DFT results

We ran r2SCAN ΔSCF on r2SCAN+rVV10 geometries on a Si atom (in H2ISi; bonded to 2 H and I, and to O of the surface) of reacted SiH2I2 (split into H2ISi (on La and O) and I (on La)) on unfunctionalized (0001) face of hexagonal La$_2$O$_3$ (adsorption density 0.83 nm⁻²) (remark: not checked against measurements; other products may be lower) and found that its initial-state contribution to the Si 2p3/2 core-level shift relative to Si bonded to 2 H and 2 I in gas-phase SiH$_2$I$_2$ is -0.92 eV.